DFT results

Q: What does DFT (r2SCAN) give for Pd5Se in Cmmm, orthorhombic?
A: The plasma frequency is 4.34 eV, the rms Fermi velocity ⟨v_F²⟩^(1/2) is 3.79 ×10⁵ m/s, the ρ·λ is 10.6 ×10⁻¹⁶ Ω m², the plasma frequency along the direction where it is lowest is 3.94 eV, the maximum plasma frequency is 4.68 eV and the ρλ along the most favorable axis is 9.69 ×10⁻¹⁶ Ω m².

Task: estimate the DFT (r2SCAN) result for TaV2W2Si10 in I4/mmm, tetragonal.
Answer: plasma frequency 3.47 eV, rms Fermi velocity ⟨v_F²⟩^(1/2) 4.97 ×10⁵ m/s, ρ·λ 21.3 ×10⁻¹⁶ Ω m², plasma frequency along the direction where it is lowest 1.77 eV, maximum plasma frequency 4.07 eV and ρλ along the most favorable axis 15.9 ×10⁻¹⁶ Ω m²

Task: estimate the DFT (r2SCAN) result for MgHfIn2 in P4/mmm.
Answer: plasma frequency 4.76 eV, rms Fermi velocity ⟨v_F²⟩^(1/2) 6.60 ×10⁵ m/s, ρ·λ 15.2 ×10⁻¹⁶ Ω m², plasma frequency along the direction where it is lowest 4.64 eV, maximum plasma frequency 5.00 eV and ρλ along the most favorable axis 13.5 ×10⁻¹⁶ Ω m²

Q: What does DFT (r2SCAN) give for Ba2MgZn5 in P1?
A: The plasma frequency is 3.28 eV, the rms Fermi velocity ⟨v_F²⟩^(1/2) is 4.65 ×10⁵ m/s, the ρ·λ is 22.8 ×10⁻¹⁶ Ω m², the plasma frequency along the direction where it is lowest is 2.59 eV, the maximum plasma frequency is 3.73 eV and the ρλ along the most favorable axis is 17.6 ×10⁻¹⁶ Ω m².

Q: What does DFT (r2SCAN) give for Mn2Ni5Ge in Pbam, orthorhombic?
A: The plasma frequency is 3.83 eV, the rms Fermi velocity ⟨v_F²⟩^(1/2) is 4.14 ×10⁵ m/s, the ρ·λ is 17.1 ×10⁻¹⁶ Ω m², the plasma frequency along the direction where it is lowest is 3.49 eV, the maximum plasma frequency is 4.24 eV and the ρλ along the most favorable axis is 12.8 ×10⁻¹⁶ Ω m².

Q: What does DFT (r2SCAN) give for Co2ZrGa in P63/mmc?
A: The plasma frequency is 2.63 eV, the rms Fermi velocity ⟨v_F²⟩^(1/2) is 2.59 ×10⁵ m/s, the ρ·λ is 19.9 ×10⁻¹⁶ Ω m², the plasma frequency along the direction where it is lowest is 2.04 eV, the maximum plasma frequency is 2.88 eV and the ρλ along the most favorable axis is 17.1 ×10⁻¹⁶ Ω m².

Task: estimate the DFT (r2SCAN) result for Co4PdPt4 in I4/mmm.
Answer: plasma frequency 5.46 eV, rms Fermi velocity ⟨v_F²⟩^(1/2) 4.63 ×10⁵ m/s, ρ·λ 9.40 ×10⁻¹⁶ Ω m², plasma frequency along the direction where it is lowest 5.28 eV, maximum plasma frequency 5.80 eV and ρλ along the most favorable axis 7.91 ×10⁻¹⁶ Ω m²

Task: estimate the DFT (r2SCAN) result for LaRhSn5 in P4/mmm, tetragonal.
Answer: plasma frequency 4.19 eV, rms Fermi velocity ⟨v_F²⟩^(1/2) 5.40 ×10⁵ m/s, ρ·λ 16.8 ×10⁻¹⁶ Ω m², plasma frequency along the direction where it is lowest 3.68 eV, maximum plasma frequency 4.43 eV and ρλ along the most favorable axis 15.5 ×10⁻¹⁶ Ω m²

Q: What does DFT (r2SCAN) give for HoIrSi in Pnma, orthorhombic?
A: The plasma frequency is 2.76 eV, the rms Fermi velocity ⟨v_F²⟩^(1/2) is 4.01 ×10⁵ m/s, the ρ·λ is 27.3 ×10⁻¹⁶ Ω m², the plasma frequency along the direction where it is lowest is 2.26 eV, the maximum plasma frequency is 3.17 eV and the ρλ along the most favorable axis is 20.4 ×10⁻¹⁶ Ω m².

Task: estimate the DFT (r2SCAN) result for FeCo3 in Imma, orthorhombic.
Answer: plasma frequency 6.87 eV, rms Fermi velocity ⟨v_F²⟩^(1/2) 5.61 ×10⁵ m/s, ρ·λ 7.56 ×10⁻¹⁶ Ω m², plasma frequency along the direction where it is lowest 6.33 eV, maximum plasma frequency 7.14 eV and ρλ along the most favorable axis 6.34 ×10⁻¹⁶ Ω m²

Task: estimate the DFT (r2SCAN) result for Ti4FeRh5 in P4/mmm, tetragonal.
Answer: plasma frequency 4.30 eV, rms Fermi velocity ⟨v_F²⟩^(1/2) 3.43 ×10⁵ m/s, ρ·λ 9.58 ×10⁻¹⁶ Ω m², plasma frequency along the direction where it is lowest 2.29 eV, maximum plasma frequency 5.01 eV and ρλ along the most favorable axis 7.09 ×10⁻¹⁶ Ω m²

Task: estimate the DFT (r2SCAN) result for ordered Mg0.75Hg0.25 in R32, rhombohedral.
Answer: plasma frequency 4.49 eV, rms Fermi velocity ⟨v_F²⟩^(1/2) 6.70 ×10⁵ m/s, ρ·λ 17.9 ×10⁻¹⁶ Ω m², plasma frequency along the direction where it is lowest 4.19 eV, maximum plasma frequency 4.63 eV and ρλ along the most favorable axis 17.4 ×10⁻¹⁶ Ω m²

Task: estimate the DFT (r2SCAN) result for Ca5CdPb3 in P63/mcm, hexagonal.
Answer: plasma frequency 2.63 eV, rms Fermi velocity ⟨v_F²⟩^(1/2) 3.42 ×10⁵ m/s, ρ·λ 26.2 ×10⁻¹⁶ Ω m², plasma frequency along the direction where it is lowest 2.01 eV, maximum plasma frequency 3.57 eV and ρλ along the most favorable axis 15.2 ×10⁻¹⁶ Ω m²

Task: estimate the DFT (r2SCAN) result for MnNiAl2 in P4/mmm.
Answer: plasma frequency 6.11 eV, rms Fermi velocity ⟨v_F²⟩^(1/2) 6.20 ×10⁵ m/s, ρ·λ 8.69 ×10⁻¹⁶ Ω m², plasma frequency along the direction where it is lowest 5.65 eV, maximum plasma frequency 6.95 eV and ρλ along the most favorable axis 7.01 ×10⁻¹⁶ Ω m²

Task: estimate the DFT (r2SCAN) result for YNiSiC in P4/nmm, tetragonal.
Answer: plasma frequency 3.57 eV, rms Fermi velocity ⟨v_F²⟩^(1/2) 4.41 ×10⁵ m/s, ρ·λ 18.3 ×10⁻¹⁶ Ω m², plasma frequency along the direction where it is lowest 3.44 eV, maximum plasma frequency 3.63 eV and ρλ along the most favorable axis 17.8 ×10⁻¹⁶ Ω m²

Task: estimate the DFT (r2SCAN) result for HoPt2In in P63/mmc, hexagonal.
Answer: plasma frequency 4.90 eV, rms Fermi velocity ⟨v_F²⟩^(1/2) 5.73 ×10⁵ m/s, ρ·λ 13.4 ×10⁻¹⁶ Ω m², plasma frequency along the direction where it is lowest 4.50 eV, maximum plasma frequency 5.08 eV and ρλ along the most favorable axis 12.4 ×10⁻¹⁶ Ω m²

Q: What does DFT (r2SCAN) give for TiCuGe in P-62m, hexagonal?
A: The plasma frequency is 0.56 eV, the rms Fermi velocity ⟨v_F²⟩^(1/2) is 2.00 ×10⁵ m/s, the ρ·λ is 377 ×10⁻¹⁶ Ω m², the plasma frequency along the direction where it is lowest is 0.47 eV, the maximum plasma frequency is 0.60 eV and the ρλ along the most favorable axis is 325 ×10⁻¹⁶ Ω m².

Q: What does DFT (r2SCAN) give for Sr2Pd4In3Bi in P-4m2, tetragonal?
A: The plasma frequency is 4.18 eV, the rms Fermi velocity ⟨v_F²⟩^(1/2) is 6.40 ×10⁵ m/s, the ρ·λ is 19.1 ×10⁻¹⁶ Ω m², the plasma frequency along the direction where it is lowest is 2.59 eV, the maximum plasma frequency is 4.78 eV and the ρλ along the most favorable axis is 14.6 ×10⁻¹⁶ Ω m².

Q: What does DFT (r2SCAN) give for PdAg2Zn4 in P2/m, monoclinic?
A: The plasma frequency is 7.27 eV, the rms Fermi velocity ⟨v_F²⟩^(1/2) is 10.3 ×10⁵ m/s, the ρ·λ is 10.1 ×10⁻¹⁶ Ω m², the plasma frequency along the direction where it is lowest is 6.78 eV, the maximum plasma frequency is 7.97 eV and the ρλ along the most favorable axis is 8.80 ×10⁻¹⁶ Ω m².

Q: What does DFT (r2SCAN) give for YIrGa5 in P4/mmm, tetragonal?
A: The plasma frequency is 5.03 eV, the rms Fermi velocity ⟨v_F²⟩^(1/2) is 8.17 ×10⁵ m/s, the ρ·λ is 16.7 ×10⁻¹⁶ Ω m², the plasma frequency along the direction where it is lowest is 4.35 eV, the maximum plasma frequency is 5.34 eV and the ρλ along the most favorable axis is 14.7 ×10⁻¹⁶ Ω m².

Task: estimate the DFT (r2SCAN) result for Li8CdGa2 in R-3m.
Answer: plasma frequency 5.63 eV, rms Fermi velocity ⟨v_F²⟩^(1/2) 7.63 ×10⁵ m/s, ρ·λ 12.4 ×10⁻¹⁶ Ω m², plasma frequency along the direction where it is lowest 5.52 eV, maximum plasma frequency 5.69 eV and ρλ along the most favorable axis 12.0 ×10⁻¹⁶ Ω m²

Task: estimate the DFT (r2SCAN) result for beta-PdBi.
Answer: plasma frequency 4.94 eV, rms Fermi velocity ⟨v_F²⟩^(1/2) 7.11 ×10⁵ m/s, ρ·λ 15.0 ×10⁻¹⁶ Ω m², plasma frequency along the direction where it is lowest 4.86 eV, maximum plasma frequency 5.03 eV and ρλ along the most favorable axis 14.6 ×10⁻¹⁶ Ω m²

Q: What does DFT (r2SCAN) give for MoNi2Pd in P4/mmm, tetragonal?
A: The plasma frequency is 5.71 eV, the rms Fermi velocity ⟨v_F²⟩^(1/2) is 4.04 ×10⁵ m/s, the ρ·λ is 6.87 ×10⁻¹⁶ Ω m², the plasma frequency along the direction where it is lowest is 4.81 eV, the maximum plasma frequency is 6.10 eV and the ρλ along the most favorable axis is 6.07 ×10⁻¹⁶ Ω m².

Q: What does DFT (r2SCAN) give for rock-salt SnAs in Fm-3m?
A: The plasma frequency is 8.83 eV, the rms Fermi velocity ⟨v_F²⟩^(1/2) is 15.2 ×10⁵ m/s and the ρ·λ is 9.62 ×10⁻¹⁶ Ω m².

Q: What does r2SCAN+rVV10 give for Ba4Pt2Bi5 in P2/m, monoclinic?
A: The plasma frequency is 2.69 eV, the rms Fermi velocity ⟨v_F²⟩^(1/2) is 5.20 ×10⁵ m/s, the ρ·λ is 37.4 ×10⁻¹⁶ Ω m², the plasma frequency along the direction where it is lowest is 2.03 eV, the maximum plasma frequency is 3.63 eV and the ρλ along the most favorable axis is 22.6 ×10⁻¹⁶ Ω m².

Q: What does r2SCAN+rVV10 give for BiTi2Se6 in C2/m, monoclinic?
A: The plasma frequency is 2.07 eV, the rms Fermi velocity ⟨v_F²⟩^(1/2) is 3.47 ×10⁵ m/s, the ρ·λ is 42.8 ×10⁻¹⁶ Ω m², the plasma frequency along the direction where it is lowest is 1.13 eV, the maximum plasma frequency is 3.06 eV and the ρλ along the most favorable axis is 21.4 ×10⁻¹⁶ Ω m².

Task: estimate the DFT (r2SCAN) result for Zr6AuSb2 in P-62m, hexagonal.
Answer: plasma frequency 2.88 eV, rms Fermi velocity ⟨v_F²⟩^(1/2) 3.41 ×10⁵ m/s, ρ·λ 20.9 ×10⁻¹⁶ Ω m², plasma frequency along the direction where it is lowest 1.53 eV, maximum plasma frequency 4.50 eV and ρλ along the most favorable axis 8.74 ×10⁻¹⁶ Ω m²

Task: estimate the DFT (r2SCAN) result for Ca3Pd4Al4 in Immm, orthorhombic.
Answer: plasma frequency 4.13 eV, rms Fermi velocity ⟨v_F²⟩^(1/2) 5.51 ×10⁵ m/s, ρ·λ 17.6 ×10⁻¹⁶ Ω m², plasma frequency along the direction where it is lowest 3.63 eV, maximum plasma frequency 4.67 eV and ρλ along the most favorable axis 13.7 ×10⁻¹⁶ Ω m²

Q: What does DFT (r2SCAN) give for Sr2Zn5Sn in Cmcm, orthorhombic?
A: The plasma frequency is 3.28 eV, the rms Fermi velocity ⟨v_F²⟩^(1/2) is 3.87 ×10⁵ m/s, the ρ·λ is 19.7 ×10⁻¹⁶ Ω m², the plasma frequency along the direction where it is lowest is 2.71 eV, the maximum plasma frequency is 3.75 eV and the ρλ along the most favorable axis is 15.6 ×10⁻¹⁶ Ω m².

Q: What does DFT (r2SCAN) give for FeRu6Al5 in Cmmm, orthorhombic?
A: The plasma frequency is 3.83 eV, the rms Fermi velocity ⟨v_F²⟩^(1/2) is 3.40 ×10⁵ m/s, the ρ·λ is 12.8 ×10⁻¹⁶ Ω m², the plasma frequency along the direction where it is lowest is 3.51 eV, the maximum plasma frequency is 4.36 eV and the ρλ along the most favorable axis is 9.90 ×10⁻¹⁶ Ω m².

Task: estimate the DFT (r2SCAN) result for CaCu10Ag in Pmmm, orthorhombic.
Answer: plasma frequency 5.62 eV, rms Fermi velocity ⟨v_F²⟩^(1/2) 7.69 ×10⁵ m/s, ρ·λ 12.7 ×10⁻¹⁶ Ω m², plasma frequency along the direction where it is lowest 5.19 eV, maximum plasma frequency 6.11 eV and ρλ along the most favorable axis 10.9 ×10⁻¹⁶ Ω m²

Task: estimate the DFT (r2SCAN) result for Sr2PtGa2 in C2/m.
Answer: plasma frequency 3.21 eV, rms Fermi velocity ⟨v_F²⟩^(1/2) 4.20 ×10⁵ m/s, ρ·λ 22.5 ×10⁻¹⁶ Ω m², plasma frequency along the direction where it is lowest 1.95 eV, maximum plasma frequency 4.41 eV and ρλ along the most favorable axis 12.6 ×10⁻¹⁶ Ω m²